Sn$_2$Ni$_3$Cu, slab model of the (001) surface, film thickness ca. 13 Å, Miller indices {001} referred to the underlying tetragonal lattice; PBE; electron work function 4.41 eV
TlAgTiMg [F$\bar{4}$3m, cubic]; PBE; electronic DOS g(E$_F$) 0.703 states/eV per atom
(001)-oriented CsSeO$_4$ surface [I4$_1$/amd, tetragonal], thickness t = 10.9 Å; r2SCAN; calculated bandgap energy 0.00 eV
WTa$_2$S$_6$ [Cm, monoclinic], free-standing 2D crystal, 1-layer; LDA (remark: doubtful: it includes the strain energy of another functional's geometry); E$_f$ -1.11 eV/atom
GaS, free-standing 2D crystal; HSE03; calculated bandgap energy 3.05 eV
Si7C3Ge4 [R3m], neutral C vacancy (site 2 of 3), 42-atom cell, from the pure elements; PET-OMat-S (machine-learned potential); formation energy -1.02 eV
MgGe3O4, sheet; SCAN; E$_f$ -1.43 eV/atom
In$_2$GaScO$_6$ [R3, rhombohedral]; LDA; V/N 11.3 A^3/atom
(100)-oriented ZrCo$_2$Si$_2$ surface [I4/mmm, tetragonal], thickness t = 7.4 Å; PBEsol; mean distance to the closest neighbouring atom 2.327 Å; film thickness (nucleus to nucleus) 5.865 Å; min. internuclear distance 2.193 Å
Al$_4$CuRh [I422, tetragonal], $\mathrm{Va_{Rh}}^{0}$, 24-atom host supercell; TPSS; near-Fermi-level density of states (DOS, window half-width ≈ 0.4 eV) 0.414 states/eV per atom
SnSSe [P3m1], sheet, 3 layers; r2SCAN (remark: doubtful); electron affinity 5.56 eV
Cd$_4$TeSe$_3$ [P6$_3$mc, hexagonal]; PBEsol; mixing enthalpy with respect to P63mc CdTe and P63mc CdSe 7.152 meV/atom
Sn$_4$Ge$_2$SeTe$_5$ [P3m1, trigonal], $\mathrm{Ag_{Sn}}$ (site 1 of 4), 1 of 12 replaced; PBE; unit-cell edge length a 4.348 Å; cell length c 21.90 Å; average nearest-neighbor distance at the 6-coordinate dopant site 3.119 Å; volume change per atom -2.432 %
(110)-oriented RuReTa$_2$ surface [Fm$\bar{3}$m, cubic], thickness t = 6.8 Å; SevenNet-l3i5 (machine-learned potential); surface energy 2.19 J m-2
Ga$_2$S$_2$Te [I4$_1$md, tetragonal], $\mathrm{Ga_{i}}^{0}$, 30-atom supercell, referenced to the pure elements; MACE-MPA-0 (machine-learned potential); formation energy 1.21 eV
AlIn$_5$Sb$_6$ [Pm, monoclinic], $\mathrm{Va_{Sb}}^{0}$ (site 1 of 6), 24-atom host supercell; LDA; average outward displacement of the defect's nearest neighbors -0.296 Å; maximum host-atom displacement Δr$_{max}$ 0.904 Å